{"compound": "perovskite CaTiO3 with 1 Y for Ti and 1 F for O in 8 formula units", "system": "lowest arrangement found, stress-free, space group P1, pseudocubic axes a ≤ b ≤ c", "method": "PBEsol", "remark": "the same calculation in PBEsol on the r2SCAN+rVV10 structure missed its lab check", "optical dielectric constant along the a axis": 5.51, "ε^∞_bb": 5.52, "optical-frequency dielectric constant for E ∥ c": 5.30}
{"compound": "elementary reaction Ta(CH3CH(CH2)CH3)F4* → TaF4* + CH3CH(CH2)CH3* on the Al termination of Al3Ta(110)", "method": "r2SCAN+rVV10//rev-vdW-DF2", "remark": "the same calculation in rev-vdW-DF2 missed its lab check; the barrier may be too low, as DFT didn't follow the whole path", "forward barrier E_a,fwd, referenced to the adsorbed reactant [eV]": 0.67}
{"compound": "amorphous phase of InGaZnO4 (3 K/ps quench)", "system": "Ga atom (bonded to 5 O; 3.17 Å from the defect) at an O vacancy holding one H (charge +1; as H on metal; the missing O was bonded to 3 In and 1 Zn; nearest metals In at 2.1 Å, In at 2.1 Å, In at 2.5 Å, Zn at 2.7 Å and Ga at 3.1 Å)", "method": "HSE06 on r2SCAN geometries", "remark": "such values missed their lab check; a learned potential made the glass", "quadrupole interaction constant C_Q of the ⁷¹Ga nucleus [MHz]": -16.6}
{"compound": "iodine transfer from adsorbed SiCl2I2 to the Si-terminated TiSi(210) surface (b < c < a setting) to form adsorbed SiCl2I", "method": "rev-vdW-DF2", "remark": "the barrier may be too low, as DFT didn't follow the whole path; it probably has a faster way to split", "d_TS(Si-I), breaking bond [angstrom]": 3.18, "abs(ν_imag) at the TS, rigid slab [cm^-1]": 15, "q_Bader(ads) at the TS [e]": -0.94, "ZPE correction to E_a,fwd [eV]": -0.01}
{"compound": "nitrogen incorporated in place of oxygen in an amorphous In-Zn-O network (In-to-Zn ratio of 5 to 1)", "system": "site: O, original coordination: 3 In (2.04, 2.11, 2.15 Å), Fermi level: CBM, reference states: ½N2 and ½O2", "method": "HSE06", "remark": "a learned potential made the glass; not checked against measurements, and a related check on crystals missed; a single hole may be bound too weakly; one site in one model", "charged-state formation energy (q = 0) [eV]": 4.53}
{"compound": "adsorbed PF3 on alpha-cristobalite SiO2(101), 4.9 single SiOH/nm²", "system": "intact molecule, surface coverage 0.61 nm^-2", "method": "RPBE-D3//r2SCAN+rVV10", "remark": "the same calculation in r2SCAN+rVV10 missed its lab check", "adsorption energy (negative if bound) [eV]": -0.23}
{"compound": "interstitial Ca in amorphous Ta2O5", "system": "in charge state +2, E_F = (E_VBM + E_CBM)/2, averaged over the most favourable site per cell", "method": "PBEsol on r2SCAN geometries", "remark": "not checked against measurements; a learned potential made the glass", "incorporation energy with respect to bulk Ca [eV]": -5.71, "formation energy with μ_Ca set to the energy of an isolated Ca atom [eV]": -7.82}
{"compound": "bare Mo(110) slab", "system": "reaction MoCl5 → MoCl4* + Cl* at a full inhibitor layer of methanethiol (bound by MeSH → CH3S* + ½ H2; 7.8 per nm²), less one molecule per cell,, 1.54 nm² periodic slab model", "method": "r2SCAN+rVV10", "remark": "not checked against measurements; from a constrained structure, not a true saddle; the inhibitors move aside, over an unknown barrier", "transition-state energy referenced to the reactants at infinite separation [eV]": -1.84}